Compound; Symmetry; Method; Result
Fe3(AsO4)2(O2)4; P1; r2SCAN+U; "elastic stiffness constant C11 76.6 GPa; elastic stiffness constant C12 25.1 GPa; elastic stiffness constant C13 34.0 GPa; elastic stiffness constant C22 59.2 GPa; elastic stiffness constant C23 44.1 GPa; elastic stiffness constant C33 72.6 GPa"
bismuth diselenide; C2/m; r2SCAN+rVV10; "elastic stiffness constant C44 6.7 GPa; elastic stiffness constant C55 18.8 GPa; elastic stiffness constant C66 24.1 GPa; elastic stiffness constant C15 2.7 GPa; elastic stiffness constant C25 -0.3 GPa; elastic stiffness constant C35 3.8 GPa"
SrTi4O8; P-1; r2SCAN+U; "elastic stiffness constant C24 5.9 GPa; elastic stiffness constant C25 -2.8 GPa; elastic stiffness constant C26 21.1 GPa; elastic stiffness constant C34 2.0 GPa; elastic stiffness constant C35 -2.6 GPa; elastic stiffness constant C36 2.5 GPa"
C24H24O18Yb2; P-1; r2SCAN+rVV10; "elastic stiffness constant C45 -4.4 GPa; elastic stiffness constant C46 2.4 GPa; elastic stiffness constant C56 -1.5 GPa"
Sc3Mg2Ag4; P-3m1; r2SCAN; "elastic stiffness constant C11 117 GPa; elastic stiffness constant C12 58.4 GPa; elastic stiffness constant C13 39.5 GPa; elastic stiffness constant C33 146 GPa; elastic stiffness constant C44 22.4 GPa; elastic stiffness constant C14 -12.4 GPa"
MgNb2Se4; C2/m; r2SCAN; elastic stiffness constant C46 -4.1 GPa
CoGa4; Im-3m; r2SCAN; "elastic stiffness constant C11 158 GPa; elastic stiffness constant C12 60.4 GPa; elastic stiffness constant C44 51.6 GPa"
CuMnP2S6; C2; r2SCAN+rVV10; "elastic stiffness constant C11 99.2 GPa; elastic stiffness constant C12 32.4 GPa; elastic stiffness constant C13 5.7 GPa; elastic stiffness constant C22 129 GPa; elastic stiffness constant C23 8.4 GPa; elastic stiffness constant C33 34.6 GPa"
LaY5In6; Immm; r2SCAN; "elastic stiffness constant C44 46.6 GPa; elastic stiffness constant C55 4.8 GPa; elastic stiffness constant C66 46.8 GPa"
Ni6GeSi; P4/mmm; r2SCAN; "elastic stiffness constant C11 325 GPa; elastic stiffness constant C12 178 GPa; elastic stiffness constant C13 178 GPa; elastic stiffness constant C33 324 GPa; elastic stiffness constant C44 133 GPa; elastic stiffness constant C66 134 GPa"
Ti3NbFe2; P4/mmm; r2SCAN; "elastic stiffness constant C11 222 GPa; elastic stiffness constant C12 48.2 GPa; elastic stiffness constant C13 76.2 GPa; elastic stiffness constant C33 227 GPa; elastic stiffness constant C44 71.5 GPa; elastic stiffness constant C66 44.4 GPa"
Sr2AgZn7; P-4m2; r2SCAN; "elastic stiffness constant C11 83.5 GPa; elastic stiffness constant C12 27.9 GPa; elastic stiffness constant C13 54.3 GPa; elastic stiffness constant C33 66.0 GPa; elastic stiffness constant C44 25.3 GPa; elastic stiffness constant C66 16.2 GPa"